Calculated properties

## AgAl3As2Se2 in P-4m2
PBEsol, with HSE06's band energies results
μ(m*_DOS/m_0)^(3/2) for holes: 45 cm² V⁻¹ s⁻¹
basal-plane hole mobility (tetragonal, trigonal or hexagonal crystal): 63 cm² V⁻¹ s⁻¹

## La3BiS6 in R-3
PBEsol, with HSE06's band energies results
μ(m*_DOS/m_0)^(3/2) for holes: 32 cm² V⁻¹ s⁻¹
basal-plane hole mobility (tetragonal, trigonal or hexagonal crystal): 6 cm² V⁻¹ s⁻¹

## Y2TeS2 in Immm, carriers: holes
PBEsol, with HSE06's band energies results
μ(m*_DOS/m_0)^(3/2) for holes: 21 cm² V⁻¹ s⁻¹
momentum relaxation time τ_m for holes: 11 fs
thermopower magnitude at a hole density of 10¹⁸ cm⁻³ from the same model: 430 μV/K
m*_DOS,h (HSE06 bands): 0.68 m_e

## BeTe in P6_3mc
PBEsol, with HSE06's band energies results
μ(m*_DOS/m_0)^(3/2) for holes: 170 cm² V⁻¹ s⁻¹
basal-plane hole mobility (tetragonal, trigonal or hexagonal crystal): 750 cm² V⁻¹ s⁻¹